First-principles data

Task: estimate the r²SCAN result for tetragonal La2PdGa in P4/mmm (remark: doubtful).
Answer: DOS near EF (about ±0.2 eV) 0.573 states/eV per atom